Compound & Space group & Method & Debye temperature derived from elastic moduli [K] \\
\hline
In$_{6}$N$_{5}$As & Cm & PET-MAD-S 1.6 (machine-learned potential) & 331.2 \\